First-principles data

Q: What does r2SCAN give for Fr2AsOF5 (space group I4mm, no. 107)?
A: The elastic tensor component C11 is 24.9 GPa, the elastic tensor component C12 is 13.8 GPa, the elastic tensor component C13 is 14.1 GPa, the elastic tensor component C33 is 25.1 GPa, the elastic tensor component C44 is 6.2 GPa and the elastic tensor component C66 is 5.6 GPa.

Task: estimate the r2SCAN result for BaTi12S16 (space group Cm, no. 8).
Answer: computed energy gap 0.0 eV

Task: estimate the r2SCAN result for ZnInGaSeS3 (space group P1).
Answer: EFG Vzz (Se) -19.3 ×10²¹ V/m² and asymmetry parameter η of the Se EFG tensor 0.41

Q: What does r2SCAN+rVV10 give for Ba6Sb2NSe (space group P21/c, no. 14)?
A: The PDOS(EF) of barium 5d orbitals per eV per atom of Ba is 0.47, the PDOS(EF) of antimony 5s orbitals per eV per atom of Sb is 0.016, the PDOS(EF) of antimony 5p orbitals per eV per atom of Sb is 0.12, the PDOS(EF) of nitrogen 2p orbitals per eV per atom of N is 0.028 and the PDOS(EF) of selenium 4p orbitals per eV per atom of Se is 0.032.

Q: What does r2SCAN give for Mg4Ir (space group I4/m, no. 87)?
A: The absorption cross section per unit volume of a small sphere in water from 400 to 700 nm is 16 μm²/μm³ and the absorption cross section per unit volume of a small sphere in water from 700 to 1350 nm is 5.8 μm²/μm³.

Q: What does r2SCAN+rVV10 give for La2YSb3 (space group P-3m1, no. 164)?
A: The PDOS(EF) of lanthanum 5d orbitals per eV per atom of La is 0.098, the PDOS(EF) of lanthanum 4f orbitals per eV per atom of La is 0.024, the PDOS(EF) of yttrium 4d orbitals per eV per atom of Y is 0.082, the PDOS(EF) of antimony 5s orbitals per eV per atom of Sb is 0.00 and the PDOS(EF) of antimony 5p orbitals per eV per atom of Sb is 0.077.

Task: estimate the HSE06 result for Cs2GaP3O10 (space group P21/c, no. 14).
Answer: computed minimum direct band gap 6.35 eV and computed energy gap including spin-orbit interaction 6.31 eV

Q: What does r2SCAN give for CuPdSe4 (space group C2/m)?
A: The mean Bader basin volume V_Bader of Cu is 12.0 Å3, the mean Bader basin volume V_Bader of Pd is 15.7 Å3 and the mean Bader basin volume V_Bader of Se is 22.4 Å3.

Task: estimate the r2SCAN result for Fe13Co2 (space group C2/m, no. 12).
Answer: mean Bader basin volume V_Bader of Fe 11.5 Å3 and mean Bader basin volume V_Bader of Co 12.0 Å3

Task: estimate the r2SCAN result for Sr2NiPd3Sn4 (space group P-4m2, no. 115).
Answer: ε2 at 3 eV excluding the intraband (Drude) term 4.9 and ε2 at 5 eV excluding the intraband (Drude) term 6.9

Q: What does r2SCAN+rVV10 give for Y2Te5O13 (space group P-1, no. 2)?
A: The bulk elastic modulus is 47 GPa.

Task: estimate the r2SCAN+U result for Na3CeY2O6 (space group C2/m, no. 12).
Answer: formation energy per atom -3.1 eV/atom